First-principles data

Crystal; Space group; System; Theory; Remark; Result
trigonal Sc2Ti4O9; P-3c1, No. 165; -; DFT-r2SCAN; the magnetic order is undecided; "maximum local magnetic moment 0.62 Bohr magnetons; volume magnetization μ0M 0.15 T; absolute DOS spin polarization at EF 82 %"
Ca6N3ClF2; P-3m1; (0001) surface; DFT-r2SCAN; -; surface energy per unit area 0.68 J/m2